amorphous oxide with a metal composition of In:Ga:Zn = 3:1:1, O atom (neighbours In at 2.10 Å (which has 6 O), Zn at 2.11 Å (4 O), In at 2.12 Å (5 O), In at 2.23 Å (6 O)), pristine, quenched model 8, 1 eV broadening, energies calibrated against the measured ZnO peak by r²SCAN with half a core hole (remark: not checked against measurements; a learned potential made the glass) → absolute height of the 1st of 2 peaks in the oxygen K-edge absorption spectrum 1.18 Mb, cross section at the 2nd of 2 maxima in the O K-edge NEXAFS 1.10 Mb
non-crystalline Ga-Zn oxide of metal composition Ga:Zn = 1:1, O atom (neighbours Ga at 1.84 Å (which has 4 O), Ga at 1.86 Å (4 O), Zn at 1.95 Å (4 O)), pristine, quenched model 6, 1 eV broadening, energies calibrated against the measured ZnO peak by r²SCAN with half a core hole (remark: not checked against measurements; a learned potential made the glass) → O K-edge XAS cross section at the maximum of the sole peak 1.67 Mb
amorphous oxide with a metal composition of In:Ga:Zn = 2:1:3, O atom (neighbours Ga at 1.93 Å (which has 4 O), Zn at 1.95 Å (4 O), Zn at 2.07 Å (4 O), In at 2.38 Å (6 O)), defect-free melt-quenched model 6, after rearrangement to a lower-energy configuration, 1 eV broadening, energies calibrated against the measured peak of ZnO by r²SCAN with half a core hole (remark: not checked against measurements; a learned potential made the glass) → absolute height of the 1st of 4 peaks in the oxygen K-edge absorption spectrum 1.44 Mb, cross section at the 2nd of 4 maxima in the O K-edge NEXAFS 1.07 Mb, O K-edge XANES peak cross-section (peak 3 of 4) 0.42 Mb, photoabsorption cross-section σ at O K-edge peak 4 of 4 0.41 Mb
amorphous In-Ga-Zn oxide (In:Ga:Zn = 2:1:1), O atom (neighbours Ga at 1.90 Å (which has 5 O), In at 2.05 Å (6 O), In at 2.07 Å (6 O)), defect-free, quenched sample 8, 1 eV broadening, energy scale calibrated to ZnO's measured peak by r²SCAN with a full core hole (remark: not checked against measurements; a learned potential made the glass) → absolute height of the 1st of 2 peaks in the oxygen K-edge absorption spectrum 0.81 Mb, cross section at the 2nd of 2 maxima in the O K-edge NEXAFS 1.02 Mb
amorphous Ga-Zn oxide (Ga:Zn = 1:2), O atom (neighbours Ga at 1.84 Å (which has 4 O), Ga at 1.88 Å (4 O), Zn at 1.95 Å (4 O)), defect-free, quenched sample 4, 1 eV broadening, energy scale calibrated to ZnO's measured peak by LAK with a full core hole on r²SCAN geometries (remark: not checked against measurements; a learned potential made the glass) → absolute height of the 1st of 2 peaks in the oxygen K-edge absorption spectrum 1.25 Mb, cross section at the 2nd of 2 maxima in the O K-edge NEXAFS 0.38 Mb
amorphous oxide with a metal composition of In:Ga:Zn = 2:3:1, O atom (neighbours Ga at 1.82 Å (which has 4 O), Ga at 1.84 Å (4 O), In at 2.25 Å (6 O)), pristine, quenched model 3, 1 eV broadening, energies calibrated against the measured ZnO peak by r²SCAN with half a core hole (remark: not checked against measurements; a learned potential made the glass) → absolute height of the 1st of 3 peaks in the oxygen K-edge absorption spectrum 1.09 Mb, cross section at the 2nd of 3 maxima in the O K-edge NEXAFS 1.08 Mb, O K-edge XANES peak cross-section (peak 3 of 3) 1.07 Mb
amorphous Ga-Zn oxide (Ga:Zn = 1:5), mean spectrum of 8 random O atoms, defect-free, quenched sample 4, 1 eV broadening, energy scale calibrated to ZnO's measured peak by r²SCAN with a full core hole (remark: not checked against measurements; a learned potential made the glass) → O K-edge XAS cross section at the maximum of the sole peak 1.09 Mb
non-crystalline In-Ga oxide of metal composition In:Ga = 1:2, O atom (neighbours Ga at 1.83 Å (which has 4 O), In at 2.07 Å (4 O), In at 2.13 Å (6 O)), pristine, quenched model 1, 1 eV broadening, energies calibrated against the measured ZnO peak by r²SCAN with half a core hole (remark: not checked against measurements; a learned potential made the glass) → absolute height of the 1st of 3 peaks in the oxygen K-edge absorption spectrum 1.21 Mb, cross section at the 2nd of 3 maxima in the O K-edge NEXAFS 1.04 Mb, O K-edge XANES peak cross-section (peak 3 of 3) 0.80 Mb
amorphous oxide with a metal composition of In:Ga:Zn = 1:2:1, O atom (neighbours Ga at 1.82 Å (which has 4 O), Zn at 2.03 Å (4 O), In at 2.11 Å (6 O)), pristine, quenched model 8, 1 eV broadening, energies calibrated against the measured ZnO peak by LAK with a full core hole on r²SCAN geometries (remark: not checked against measurements; a learned potential made the glass) → absolute height of the 1st of 3 peaks in the oxygen K-edge absorption spectrum 0.97 Mb, cross section at the 2nd of 3 maxima in the O K-edge NEXAFS 0.93 Mb, O K-edge XANES peak cross-section (peak 3 of 3) 0.41 Mb
amorphous oxide with a metal composition of In:Ga:Zn = 1:4:1, O atom (of a hydroxyl; neighbours Ga at 1.97 Å (which has 5 O), Ga at 2.03 Å (5 O); H at 0.976 Å; 0.98 Å from the defect) at interstitial H (charge +1; as a hydroxyl; nearest metals Ga at 2.5 Å, Ga at 2.5 Å, Ga at 2.7 Å, Ga at 2.7 Å and Ga at 2.8 Å), 1 eV smearing, energy calibration from the experimental ZnO peak position by r²SCAN with a full core hole (remark: not checked against measurements; a learned potential made the glass) → absolute height of the 1st of 2 peaks in the oxygen K-edge absorption spectrum 1.66 Mb, cross section at the 2nd of 2 maxima in the O K-edge NEXAFS 0.78 Mb
amorphous In-Zn oxide (In:Zn = 1:2), O atom (neighbours Zn at 1.97 Å (which has 4 O), In at 2.06 Å (4 O), Zn at 2.13 Å (4 O), In at 2.28 Å (6 O)), defect-free, quenched sample 5, 1 eV broadening, energy scale calibrated to ZnO's measured peak by r²SCAN with half a core hole (remark: not checked against measurements; a learned potential made the glass) → absolute height of the 1st of 3 peaks in the oxygen K-edge absorption spectrum 0.93 Mb, cross section at the 2nd of 3 maxima in the O K-edge NEXAFS 0.96 Mb, O K-edge XANES peak cross-section (peak 3 of 3) 0.70 Mb
amorphous In-Ga-Zn oxide (In:Ga:Zn = 4:1:1), O atom (neighbours In at 2.06 Å (which has 5 O), In at 2.10 Å (6 O), In at 2.15 Å (6 O), In at 2.23 Å (5 O)), defect-free, quenched sample 6, 1 eV broadening, energy scale calibrated to ZnO's measured peak by r²SCAN with half a core hole (remark: not checked against measurements; a learned potential made the glass) → absolute height of the 1st of 3 peaks in the oxygen K-edge absorption spectrum 1.12 Mb, cross section at the 2nd of 3 maxima in the O K-edge NEXAFS 1.14 Mb, O K-edge XANES peak cross-section (peak 3 of 3) 0.36 Mb
non-crystalline In-Zn oxide of metal composition In:Zn = 5:1, O atom (neighbours In at 2.16 Å (which has 6 O), In at 2.16 Å (6 O), In at 2.18 Å (6 O)), pristine, quenched model 5, 1 eV broadening, energies calibrated against the measured ZnO peak by r²SCAN with half a core hole (remark: not checked against measurements; a learned potential made the glass) → absolute height of the 1st of 3 peaks in the oxygen K-edge absorption spectrum 0.96 Mb, cross section at the 2nd of 3 maxima in the O K-edge NEXAFS 0.88 Mb, O K-edge XANES peak cross-section (peak 3 of 3) 0.42 Mb
amorphous oxide with a metal composition of In:Ga:Zn = 10:1:1, O atom (neighbours Ga at 1.89 Å (which has 3 O), In at 2.14 Å (5 O), In at 2.29 Å (5 O), In at 2.29 Å (6 O); 2.27 Å from the defect) at an O vacancy (charge 0; the missing O was bonded to 2 In and 1 Ga; nearest metals Ga at 1.5 Å, In at 1.6 Å, In at 2.3 Å, In at 3.2 Å and In at 3.5 Å), 1 eV smearing, energy calibration from the experimental ZnO peak position by r²SCAN with a full core hole (remark: not checked against measurements; a learned potential made the glass) → absolute height of the 1st of 4 peaks in the oxygen K-edge absorption spectrum 1.01 Mb, cross section at the 2nd of 4 maxima in the O K-edge NEXAFS 0.63 Mb, O K-edge XANES peak cross-section (peak 3 of 4) 0.54 Mb, photoabsorption cross-section σ at O K-edge peak 4 of 4 0.40 Mb
amorphous oxide with a metal composition of In:Ga:Zn = 1:1:4, O atom (neighbours Ga at 1.85 Å (which has 4 O), Zn at 1.93 Å (5 O), Zn at 1.93 Å (4 O)), pristine, quenched model 5, 1 eV broadening, energies calibrated against the measured ZnO peak by r²SCAN with half a core hole (remark: not checked against measurements; a learned potential made the glass) → absolute height of the 1st of 4 peaks in the oxygen K-edge absorption spectrum 1.18 Mb, cross section at the 2nd of 4 maxima in the O K-edge NEXAFS 1.24 Mb, O K-edge XANES peak cross-section (peak 3 of 4) 0.73 Mb, photoabsorption cross-section σ at O K-edge peak 4 of 4 0.43 Mb
amorphous oxide with a metal composition of In:Ga:Zn = 3:1:2, O atom (of a hydroxyl; neighbours In at 2.12 Å (which has 5 O), In at 2.14 Å (5 O); H at 0.981 Å; 0.98 Å from the defect) at interstitial H (charge +1; as a hydroxyl; nearest metals In at 2.6 Å, In at 2.7 Å, In at 2.7 Å, Zn at 2.9 Å and Ga at 3.0 Å), 1 eV smearing, energy calibration from the experimental ZnO peak position by LAK with a full core hole on r²SCAN geometries (remark: not checked against measurements; a learned potential made the glass; the structure isn't a minimum in HSE06) → absolute height of the 1st of 2 peaks in the oxygen K-edge absorption spectrum 0.89 Mb, cross section at the 2nd of 2 maxima in the O K-edge NEXAFS 1.33 Mb
non-crystalline Ga-Zn oxide of metal composition Ga:Zn = 2:1, O atom (neighbours Ga at 1.87 Å (which has 4 O), Ga at 1.91 Å (4 O), Zn at 2.02 Å (4 O)), pristine, quenched model 8, 1 eV broadening, energies calibrated against the measured ZnO peak by r²SCAN with a full core hole (remark: not checked against measurements; a learned potential made the glass) → absolute height of the 1st of 2 peaks in the oxygen K-edge absorption spectrum 1.23 Mb, cross section at the 2nd of 2 maxima in the O K-edge NEXAFS 0.45 Mb
amorphous In-Ga-Zn oxide (In:Ga:Zn = 1:3:6), O atom (neighbours Ga at 1.87 Å (which has 4 O), Zn at 2.01 Å (4 O), Zn at 2.06 Å (4 O), In at 2.15 Å (5 O)), defect-free, quenched sample 8, 1 eV broadening, energy scale calibrated to ZnO's measured peak by r²SCAN with a full core hole (remark: not checked against measurements; a learned potential made the glass) → absolute height of the 1st of 4 peaks in the oxygen K-edge absorption spectrum 1.28 Mb, cross section at the 2nd of 4 maxima in the O K-edge NEXAFS 0.68 Mb, O K-edge XANES peak cross-section (peak 3 of 4) 0.45 Mb, photoabsorption cross-section σ at O K-edge peak 4 of 4 0.44 Mb
non-crystalline In-Zn oxide of metal composition In:Zn = 2:1, O atom (neighbours Zn at 1.98 Å (which has 4 O), In at 2.10 Å (6 O), Zn at 2.11 Å (5 O), In at 2.15 Å (7 O)), pristine, quenched model 4, 1 eV broadening, energies calibrated against the measured ZnO peak by r²SCAN with a full core hole (remark: not checked against measurements; a learned potential made the glass) → absolute height of the 1st of 3 peaks in the oxygen K-edge absorption spectrum 1.13 Mb, cross section at the 2nd of 3 maxima in the O K-edge NEXAFS 0.79 Mb, O K-edge XANES peak cross-section (peak 3 of 3) 0.50 Mb
amorphous InGaZnO4 of low density (5.24 g/cm³), O atom (neighbours Zn at 2.03 Å (which has 4 O), Ga at 2.13 Å (5 O), In at 2.23 Å (6 O), In at 2.29 Å (6 O)), defect-free, quenched sample 5, 1 eV broadening, energy scale calibrated to ZnO's measured peak by r²SCAN with half a core hole (remark: not checked against measurements; a learned potential made the glass) → absolute height of the 1st of 3 peaks in the oxygen K-edge absorption spectrum 1.22 Mb, cross section at the 2nd of 3 maxima in the O K-edge NEXAFS 1.03 Mb, O K-edge XANES peak cross-section (peak 3 of 3) 0.97 Mb
amorphous oxide with a metal composition of In:Ga:Zn = 2:1:2, O atom (neighbours In at 2.06 Å (which has 6 O), In at 2.08 Å (5 O), Zn at 2.09 Å (5 O), Zn at 2.20 Å (5 O)), pristine, quenched model 5, 1 eV broadening, energies calibrated against the measured ZnO peak by r²SCAN with a full core hole (remark: not checked against measurements; a learned potential made the glass) → absolute height of the 1st of 3 peaks in the oxygen K-edge absorption spectrum 0.93 Mb, cross section at the 2nd of 3 maxima in the O K-edge NEXAFS 0.68 Mb, O K-edge XANES peak cross-section (peak 3 of 3) 0.66 Mb
Ga2O3 (amorphous), O atom (of a hydroxyl; neighbours Ga at 1.88 Å (which has 4 O), Ga at 1.96 Å (6 O); H at 0.978 Å; 0.98 Å from the defect) at interstitial H (charge +1; as a hydroxyl; nearest metals Ga at 2.4 Å, Ga at 2.5 Å, Ga at 2.5 Å, Ga at 2.6 Å and Ga at 3.0 Å), 1 eV smearing, energy calibration from the experimental ZnO peak position by r²SCAN with half a core hole (remark: not checked against measurements; a learned potential made the glass) → absolute height of the 1st of 3 peaks in the oxygen K-edge absorption spectrum 1.07 Mb, cross section at the 2nd of 3 maxima in the O K-edge NEXAFS 1.22 Mb, O K-edge XANES peak cross-section (peak 3 of 3) 1.23 Mb
amorphous In-Ga-Zn oxide (In:Ga:Zn = 5:1:6), O atom (neighbours In at 2.08 Å (which has 5 O), In at 2.21 Å (5 O), Zn at 2.22 Å (6 O), In at 2.40 Å (5 O)), defect-free, quenched sample 7, 1 eV broadening, energy scale calibrated to ZnO's measured peak by r²SCAN with half a core hole (remark: not checked against measurements; a learned potential made the glass) → absolute height of the 1st of 3 peaks in the oxygen K-edge absorption spectrum 1.28 Mb, cross section at the 2nd of 3 maxima in the O K-edge NEXAFS 0.77 Mb, O K-edge XANES peak cross-section (peak 3 of 3) 0.99 Mb
non-crystalline In-Zn oxide of metal composition In:Zn = 1:5, O atom (neighbours Zn at 2.02 Å (which has 4 O), Zn at 2.04 Å (5 O), Zn at 2.05 Å (4 O), In at 2.20 Å (6 O), Zn at 2.28 Å (5 O)), pristine, quenched model 5, 1 eV broadening, energies calibrated against the measured ZnO peak by r²SCAN with half a core hole (remark: not checked against measurements; a learned potential made the glass) → absolute height of the 1st of 2 peaks in the oxygen K-edge absorption spectrum 0.95 Mb, cross section at the 2nd of 2 maxima in the O K-edge NEXAFS 1.24 Mb
amorphous oxide with a metal composition of In:Ga:Zn = 3:2:1, O atom (neighbours Ga at 1.83 Å (which has 4 O), Zn at 2.00 Å (5 O), In at 2.38 Å (6 O), In at 2.38 Å (5 O); 2.33 Å from the defect) at an O vacancy (charge +2; the missing O was bonded to 1 In, 1 Ga and 2 Zn; nearest metals Ga at 2.3 Å, Zn at 2.3 Å, Zn at 2.5 Å, In at 2.6 Å and Zn at 3.1 Å), 1 eV smearing, energy calibration from the experimental ZnO peak position by r²SCAN with half a core hole (remark: not checked against measurements; a learned potential made the glass) → absolute height of the 1st of 4 peaks in the oxygen K-edge absorption spectrum 1.23 Mb, cross section at the 2nd of 4 maxima in the O K-edge NEXAFS 1.06 Mb, O K-edge XANES peak cross-section (peak 3 of 4) 0.83 Mb, photoabsorption cross-section σ at O K-edge peak 4 of 4 0.51 Mb
non-crystalline In-Zn oxide of metal composition In:Zn = 1:1, O atom (neighbours Zn at 1.92 Å (which has 4 O), In at 2.10 Å (5 O), In at 2.11 Å (6 O)), pristine, quenched model 5, 1 eV broadening, energies calibrated against the measured ZnO peak by r²SCAN with half a core hole (remark: not checked against measurements; a learned potential made the glass) → absolute height of the 1st of 3 peaks in the oxygen K-edge absorption spectrum 0.77 Mb, cross section at the 2nd of 3 maxima in the O K-edge NEXAFS 1.01 Mb, O K-edge XANES peak cross-section (peak 3 of 3) 0.98 Mb
amorphous In-Ga-Zn oxide (In:Ga:Zn = 5:1:3), mean spectrum of 8 random O atoms, defect-free, quenched sample 6, 1 eV broadening, energy scale calibrated to ZnO's measured peak by LAK with a full core hole on r²SCAN geometries (remark: not checked against measurements; a learned potential made the glass) → absolute height of the 1st of 2 peaks in the oxygen K-edge absorption spectrum 0.87 Mb, cross section at the 2nd of 2 maxima in the O K-edge NEXAFS 0.75 Mb
amorphous oxide with a metal composition of In:Ga:Zn = 1:3:2, O atom (neighbours Ga at 1.84 Å (which has 4 O), Ga at 1.88 Å (4 O), Ga at 1.98 Å (5 O), In at 2.53 Å (6 O); 2.4 Å from the defect) at an O vacancy (charge +2; the missing O was bonded to 1 In, 2 Ga and 1 Zn; nearest metals In at 2.1 Å, Zn at 2.3 Å, Ga at 2.4 Å, Ga at 2.4 Å and In at 2.8 Å), 1 eV smearing, energy calibration from the experimental ZnO peak position by r²SCAN with a full core hole (remark: not checked against measurements; a learned potential made the glass) → absolute height of the 1st of 3 peaks in the oxygen K-edge absorption spectrum 1.39 Mb, cross section at the 2nd of 3 maxima in the O K-edge NEXAFS 1.02 Mb, O K-edge XANES peak cross-section (peak 3 of 3) 0.67 Mb
amorphous oxide with a metal composition of In:Ga:Zn = 4:2:3, O atom (neighbours Ga at 1.86 Å (which has 4 O), Zn at 1.99 Å (4 O), In at 2.12 Å (6 O), Zn at 2.13 Å (4 O)), pristine, quenched model 6, 1 eV broadening, energies calibrated against the measured ZnO peak by r²SCAN with a full core hole (remark: not checked against measurements; a learned potential made the glass) → absolute height of the 1st of 3 peaks in the oxygen K-edge absorption spectrum 1.12 Mb, cross section at the 2nd of 3 maxima in the O K-edge NEXAFS 1.13 Mb, O K-edge XANES peak cross-section (peak 3 of 3) 0.39 Mb
amorphous In-Ga oxide (In:Ga = 1:5), O atom (of a hydroxyl; neighbours Ga at 2.00 Å (which has 5 O), In at 2.22 Å (6 O), In at 2.32 Å (5 O); H at 0.991 Å; 0.99 Å from the defect) at interstitial H (charge +1; as a hydroxyl; nearest metals Ga at 2.5 Å, Ga at 2.6 Å, In at 2.8 Å, Ga at 2.8 Å and In at 2.9 Å), 1 eV broadening, energy scale calibrated to ZnO's measured peak by r²SCAN with half a core hole (remark: not checked against measurements; a learned potential made the glass) → absolute height of the 1st of 2 peaks in the oxygen K-edge absorption spectrum 0.64 Mb, cross section at the 2nd of 2 maxima in the O K-edge NEXAFS 1.61 Mb
amorphous In-Ga oxide (In:Ga = 2:1), O atom (neighbours In at 2.05 Å (which has 6 O), In at 2.12 Å (6 O), In at 2.17 Å (6 O), In at 2.65 Å (5 O); 2.75 Å from the defect) at an O vacancy (charge 0; the missing O was bonded to 2 In and 1 Ga; nearest metals In at 1.6 Å, Ga at 1.7 Å, In at 2.6 Å, In at 3.3 Å and In at 3.6 Å), 1 eV broadening, energy scale calibrated to ZnO's measured peak by r²SCAN with half a core hole (remark: not checked against measurements; a learned potential made the glass) → absolute height of the 1st of 3 peaks in the oxygen K-edge absorption spectrum 1.12 Mb, cross section at the 2nd of 3 maxima in the O K-edge NEXAFS 0.71 Mb, O K-edge XANES peak cross-section (peak 3 of 3) 0.87 Mb
non-crystalline In-Ga oxide of metal composition In:Ga = 1:1, O atom (neighbours Ga at 2.00 Å (which has 4 O), In at 2.15 Å (5 O), In at 2.24 Å (6 O), In at 2.39 Å (6 O); 2.19 Å from the defect) at an O vacancy (charge +2; the missing O was bonded to 1 In and 3 Ga; nearest metals Ga at 2.2 Å, Ga at 2.3 Å, Ga at 2.3 Å, In at 2.7 Å and Ga at 3.0 Å), 1 eV smearing, energy calibration from the experimental ZnO peak position by r²SCAN with a full core hole (remark: not checked against measurements; a learned potential made the glass) → absolute height of the 1st of 3 peaks in the oxygen K-edge absorption spectrum 1.46 Mb, cross section at the 2nd of 3 maxima in the O K-edge NEXAFS 0.51 Mb, O K-edge XANES peak cross-section (peak 3 of 3) 0.77 Mb